HISS+SOC predicts that a Zn$_4$CdTe$_5$(100) slab in I$\bar{4}$ (4.9-Å-thick slab) has a computed minimum direct band gap of 2.899 eV.

HSE12 predicts that an AuSbS$_2$(001) slab in P$\bar{1}$ (11.9-Å-thick slab) has a computed minimum direct band gap of 2.447 eV.